monoclinic SrBiScHfO₆ (Pc, #7)
functional: DD-RSH-CAM with spin-orbit coupling
theoretical Eg^dir − Eg (DD-RSH-CAM): 0.35 eV

tetragonal LiGaGe₂N₄ (I4̄, #82)
functional: hybrid DFT (HSE06)
theoretical min. direct gap: 3.81 eV

trigonal As₂S₃ (P3₁, #144), temperature: 600, bands: hse06, doping: 21
functional: Boltzmann transport at a constant relaxation time (r2SCAN's bands fitted to HSE06's, with spin-orbit coupling)
n-type Seebeck coefficient S (CRTA, n = 10²¹ cm⁻³, T = 600 K): -95 μV K⁻¹
electron conductivity effective mass at n = 10²¹ cm⁻³ and 600 K: 1.08 m_e
Nv*K* (n-type, n = 10²¹ cm⁻³, T = 600 K): 2.0
maximum n-type power factor at 600 K (τ = 10 fs): 27.0 μW/(cm K²)
maximum n-type power factor along the best axis at 600 K (τ = 10 fs): 36.9 μW/(cm K²)
best-to-worst-axis S²σ ratio at 600 K, at the electron concentration that maximises the best-axis S²σ: 1.7

Fe2Ga3N5 (Cmc21)
functional: DFT (r2SCAN)
bulk elastic modulus: 186 GPa

tetragonal intermetallic TaMo₂ (P4/mmm, #123)
functional: the Boltzmann equation for a metal (r2SCAN, scaled by Ziman's formula, with PBEsol's spin-orbit correction)
ρph(77 K) from Ziman's formula (r2SCAN, with any SOC correction): 0.60 μΩ·cm

orthorhombic Bi₂S₃
functional: r2SCAN+rVV10
formation energy: -0.45 eV/atom
measured: formation enthalpy = -143.1 kJ/mol (bismuthinite)

monoclinic potassium tungsten nitride (K₃WN₃) (C2/m, #12)
functional: DFT (r2SCAN)
bulk elastic modulus: 39 GPa

tetragonal molybdenum rhenium silicide (Mo₂ReSi) (P4₂/mmc, #131)
functional: DFT (PBEsol)
rigidity modulus: 128 GPa
E: 336 GPa

cubic scandium iron gallium silicide (Sc₆Fe₁₆Ga₇Si) (Fm3̄m, #225)
functional: r2SCAN, quasi-harmonic to first order
mean linear thermal expansion coefficient at 300 K from r2SCAN: 8.7 10⁻⁶/K
mean αL (r²SCAN, 300–1000 K): 9.1 10⁻⁶/K
average Grüneisen parameter at 300 K (r2SCAN): 1.07
αV BT (300 K, r²SCAN): 2.86 MPa/K

rhombohedral cobalt aluminum rhodium sulfide (Co₂AlRh₃S₈) (R3̄m, #166)
functional: r2SCAN+rVV10
formation energy: -0.74 eV/atom

delafossite CuFeO₂ (R3̄m, #166)
functional: r2SCAN+U
formation energy: -1.27 eV/atom
measured: formation enthalpy = -127.3 kcal/mol (single crystal, 298 K)

rhombohedral gallium aluminum arsenide (GaAl₄As₅) (R3m, #160)
functional: r2SCAN+rVV10
rigidity modulus: 45 GPa
E: 112 GPa

orthorhombic LaDyTi₂O₅S₂ (Cmmm, #65)
functional: hybrid DFT (HSE06)
remark: 4f levels left out
theoretical min. direct gap: 1.95 eV
theoretical SOC-corrected band gap: 1.87 eV

tetragonal sodium nickel silicide (Na₄Ni₂Si₂₃) (P4₂/mmc, #131)
functional: hybrid DFT (HSE06)
volume: 18.5 Å³/atom

monoclinic zinc palladium gold oxide (Zn₂PdAuO₄) (P2/m, #10), (201̄) surface
functional: DFT (r2SCAN)
work function: 5.26 eV

Li12Ca2La2Te3 (R-3m)
functional: DFT (r2SCAN)
ρ_calc: 2.79 g/cm3
energy above the convex hull of competing phases: 59 meV/atom
cohesion energy: 2.53 eV/atom
total density of states (TDOS) at EF: 0.47 per eV per atom